Compound; Space group; System; Functional; Remark; Result
anatase titania; I41/amd; cobalt dopant on a titanium site (CoTi), charge -1, spin 2, about Cs symmetry, nucleus: O with 2 Ti at 1.87 to 1.88 Å and 1 Co at 2.09 Å, 2.09 Å from the atom with the most spin; r²SCAN on HSE06 geometries; -; "¹⁷O quadrupolar coupling constant CQ 1.58 MHz; atomic spin population (Voronoi partitioning) 0.100 electrons"
amorphous In-Zn oxide (In:Zn = 1:2); -; O atom (bonded to 1 In and 3 Zn at 1.95 to 2.18 Å), defect-free, quenched sample 6; LAK on r²SCAN geometries; "such values missed their lab check; a learned potential made the glass"; NQCC C_Q for ¹⁷O -1.42 MHz
RuOF4 adsorbed on Ru(0001) precovered with 4.9 C2H5 per nm²; -; 1.02 nm² cell; rev-vdW-DF2; "the layer has a lower arrangement that the search missed; the search may have missed a lower arrangement of the layer"; "minimum Ru-Ru bond length between adsorbate and surface 2.43 Å; closest F(ads)–Ru(surf) contact 2.12 Å; closest O(ads)–Ru(surf) contact 2.01 Å; d_max(Ru-F) within the adsorbate 2.08 Å; Ru–O bond length in the adsorbate 2.14 Å"
wurtzite gallium(III) nitride; -; phosphorus dopant on a nitrogen site complexed with a phosphorus dopant on a nitrogen site (PN–PN), charge +2, Cs symmetry, local vibrational mode: the 3rd highest of 4, in a phonon gap; PBEsol at r²SCAN's lattice; its lab check passed, but had no case like this; harmonic frequency ω 432 cm^-1
silicon carbide; F-43m; in hydrostatic tension; DFT (r2SCAN); -; "strain energy at 12% mean linear strain 674.6 meV/atom; strain energy at 14% mean linear strain 868.4 meV/atom; strain energy at 16% mean linear strain 1072.7 meV/atom; strain energy at 18% mean linear strain 1284.0 meV/atom; strain energy at 20% mean linear strain 1499.3 meV/atom"
vacuum-separated ZrO2 (101) slab containing 4 cation planes and constructed from the non-centrosymmetric orthorhombic structure (space group Pca2_1); -; polar axis c, with 1 × (OH⁻ added on the positive face and H⁺ added on the negative face) per 37 Å² cell; r²SCAN+rVV10; "not checked against measurements; the bare film is only metastable"; total-energy change per pair of compensating surface charges, relative to the bare film, with H2O consumed (negative if favored) -2.761 eV
zinc-blende GaAs; F-43m; Si on Ga's site next to a vacancy of Ga, charge -1, spin 1/2, about C1 symmetry, nucleus: Ga with 4 As at 2.46 to 2.49 Å, 5.87 Å from the atom with the most spin; r²SCAN on HSE06 geometries; -; atomic spin population (Voronoi partitioning) 0.026 electrons
interstitial Si near the interface of Si4O5N2 on Si(001); -; 1.6 Å into the Si from interface 1, bonded to 1 N + 1 O + 1 Si at charge +2, bonded to 2 Si at charge -1, Fermi level at the VBM of Si, against Si; hybrid DFT (HSE06); "one site in one model; its depth differs with its charge; not checked against measurements"; "E_form(q = +2) 2.29 eV; E_form(q = -1) 4.08 eV"
amorphous SiO2 with 4.1 OH per nm²; -; "reaction O-H* + O-GaCl2* → (O)2GaCl* + HCl (later ligand exchange; following O-H* + GaCl3 → O-GaCl2* + HCl; the grafted Ga is bonded to one O and one OH of the surface), 1.45 nm² cell"; transition-state theory on rev-vdW-DF2//r²SCAN+rVV10; "r2SCAN+rVV10 missed its lab check on barriers; one patch of a glass that a learned potential made; the products lie above the transition state"; "common logarithm of the barrier-crossing rate coefficient in s⁻¹ at 100 °C -3.9; common logarithm of the barrier-crossing rate coefficient in s⁻¹ at 200 °C -0.2; common logarithm of the barrier-crossing rate coefficient in s⁻¹ at 300 °C 2.2; common logarithm of the barrier-crossing rate coefficient in s⁻¹ at 400 °C 3.8"
the reaction Ni(CH2CHCH2)2* → Ni(CH2CHCH2)* + CH2CHCH2* on Si-terminated NiSi2(111) precovered with 15.6 Ni per nm²; -; 1.15 nm² cell; rev-vdW-DF2; "this method puts whole depositions too far uphill; an adsorbed state may be short-lived"; reaction energy at infinite separation of the adsorbed species -0.14 eV
missing Ge atom close to the SiO2/Ge(001) heterointerface; -; 2.0 Å into the Ge from interface 1, at a site bonded to 4 Ge; hybrid DFT (HSE06); "one site in one model; a metastable level; not converged with the cell's size; this method missed its lab check"; "vertical (Franck–Condon) transition level from charge state -1 to -2, above EV of Ge 0.42 eV; relaxation energy after the vertical transition from charge -1 to -2 0.32 eV; vertical (Franck–Condon) transition level from charge state -2 to -1, above EV of Ge -0.01 eV; relaxation energy after the vertical transition from charge -2 to -1 0.11 eV; ΔQ between the relaxed geometries of charge states -1 and -2 4.0 amu^½ Å"
Al4 Ca1; I4/mmm; oxygen at an interstitial site complexed with an aluminum-site vacancy (O_i–V_Al), vacancy on the 4d Al site; r²SCAN + defect scattering theory; not checked against measurements; "Tr(Δρ0)/(3c) (c → 0) 37.0 μΩ cm per at.%; Δρ0,a/c in the dilute limit 22.5 μΩ cm per at.%; c-axis residual resistivity per atomic percent in the dilute limit 66.0 μΩ cm per at.%"
ordered Hf0.5Zr0.5O2; Pc; magnesium dopant on a hafnium site complexed with a tungsten dopant on a hafnium site (MgHf–WHf), polar orthorhombic phase, Hf and Zr in alternate (001) planes, charge +1, spin 1/2, about C1 symmetry, nucleus: O with 2 Zr at 2.06 to 2.18 Å, 1 Hf at 2.07 Å and 1 Mg at 2.38 Å, 2.81 Å from the atom with the most spin; r²SCAN on HSE06 geometries; in a test radical the isotropic part was over 25% off the all-electron value; "isotropic ¹⁷O hyperfine constant A_iso -6.66 MHz; ¹⁷O anisotropic HFCC A_aniso (A∥ = A_iso + 2A_aniso) -4.92 MHz"
monoclinic gallium(III) oxide; -; titanium dopant on a gallium site complexed with hydrogen at an interstitial site (Ti_Ga–H_i), charge +1, spin 1/2, on the Ga site with 6 O at a mean 2.00 Å, about C1 symmetry, nucleus: O with 2 Ga at 1.83 to 1.93 Å and 1 Ti at 1.99 Å, 1.99 Å from the atom with the most spin; r²SCAN on HSE06 geometries; in a test radical the isotropic part was over 25% off the all-electron value; "isotropic ¹⁷O hyperfine constant A_iso 1.57 MHz; ¹⁷O anisotropic HFCC A_aniso (A∥ = A_iso + 2A_aniso) -2.39 MHz"
H-terminated Si(100)-(2×1) (one H per dimer atom); -; "band of the twist of CH2 bonded to two C (mixed with the rock of CH3 bonded to C; one mode per cell) at the reacting site after the step Si-H* + Ru(EtCp)(dmpd) → Si-Ru(EtCp)* + Hdmpd (dmpd = 2,4-dimethylpentadienyl), 1.2 nm² cell"; r²SCAN+rVV10; the product may have lower forms; relative contribution of the named vibration to the band 59 %
[VO(C3H2O4)(H2O)3] in water; -; "distorted octahedral, doublet, ligand bound by 2 carboxyl O; ligand, in any protonation state: malonate"; ωB97M-V/SMD//B3LYP-D4 with no outer waters; -; "min. Wiberg BO for V–O(carboxyl) 0.48; highest V–O(carboxyl) Wiberg bond order 0.49; Wiberg index of the vanadium–oxo bond 2.07; lowest Wiberg index between vanadium and an aqua ligand 0.14; WBI_max(V–OH₂) 0.29"
monoclinic HfO2; P21/c; Ca on Hf's site next to N on O's site, charge +2, spin 1/2, on the O site with 3 Hf at a mean 2.08 Å, about C1 symmetry, nucleus: O with 1 N at 1.36 Å, 2 Hf at 2.12 to 2.40 Å and 1 Ca at 2.29 Å, 1.36 Å from the atom with the most spin; r²SCAN on HSE06 geometries; -; "¹⁷O quadrupolar coupling constant CQ -11.0 MHz; atomic spin population (Voronoi partitioning) 0.122 electrons"
Ga7AlAs8; F-43m; Pt on Al's site, an ordered alloy; hybrid DFT (HSE06); -; most positive stable charge 1 e
amorphous In-Ga-Zn oxide (In:Ga:Zn = 1:3:2); -; "O atom (bonded to 1 In and 2 Ga; 3.14 Å from the defect) at an O vacancy holding one H (charge -1; as H on metal; the missing O was bonded to 2 Ga and 1 Zn; nearest metals Ga at 1.5 Å, Ga at 1.6 Å, Zn at 2.0 Å, Ga at 3.5 Å and Zn at 3.5 Å)"; DFT (r2SCAN); "not checked against measurements; a learned potential made the glass; metals trap two of the electrons, and in HSE06 such forms are almost never as stable as charge +1; without the cell's charged background, about 0.2 eV higher per unit of positive charge; with the core hole its sign may differ"; "O 1s BE shift (initial state only) vs. mean O BE of the defect-free film 0.01 eV; O 1s binding energy shift in the initial-state approximation, relative to the same atom without the defect -0.51 eV"
alpha-quartz GeO2; P3121; F on O's site next to Si on Ge's site, charge 0, spin 1/2, about C1 symmetry; hybrid DFT (HSE06); this charge is never the stable one; "total spin-up minus spin-down population of the F atoms 0.09 electrons; total spin-up minus spin-down population of the Ge atoms 0.52 electrons; total spin-up minus spin-down population of the O atoms 0.39 electrons; total spin-up minus spin-down population of the Si atoms 0.00 electrons"
magnesium aluminum oxide spinel; Fd-3m; lithium at an interstitial site (Li_i); DD-RSH-CAM + a hydrogenic model with r²SCAN's band mass; "a lower state may be missing; the host's gap may be too wide; this method missed its lab check"; "charge-state transition level (+1/0) referenced to the VBM 9.15 eV; charge-state transition level (+1/0) under the CBM 0.08 eV"
clean Cu(100); -; "Cl atom (bonded to Hf, and to Cu of the surface; one of 4 alike) of intact adsorbed HfCl4, coverage 0.99 per nm²"; r²SCAN ΔSCF on r²SCAN+rVV10 geometries; its lab check passed, but had no case like this; EB(Cl 2p3/2) (EF = 0, calibrated to one experimental line) 198.74 eV
amorphous InGaZnO4 of low density (4.75 g/cm³); -; "O atom (of a hydroxyl; neighbours In at 2.18 Å (which has 5 O), In at 2.26 Å (5 O), In at 2.28 Å (5 O); H at 0.999 Å; 1.0 Å from the defect) at interstitial H (charge +1; as a hydroxyl; nearest metals In at 2.5 Å, In at 2.5 Å, Zn at 2.6 Å, In at 2.7 Å and In at 2.7 Å), 1 eV broadening, energy scale calibrated to ZnO's measured peak"; LAK with a full core hole on r²SCAN geometries; "not checked against measurements; a learned potential made the glass"; "absolute height of the 1st of 2 peaks in the oxygen K-edge absorption spectrum 0.75 Mb; absolute height of the 2nd of 2 peaks in the oxygen K-edge absorption spectrum 1.20 Mb"
bixbyite indium(III) oxide; -; tin dopant on an indium site complexed with an oxygen-site vacancy (SnIn–VO), on the In site with 6 O neighbours at a mean 2.19 Å, net spin 1 μB at charge +2 and 0 μB at charge +1; hybrid DFT (HSE06); "one charge is never the lowest (negative U); the pair isn't bound at some charges"; "mass-weighted atomic displacement between the relaxed +2 and +1 charge states 3.36 amu^½ Å; maximum displacement of any atom between the q = +2 and q = +1 geometries 0.23 Å"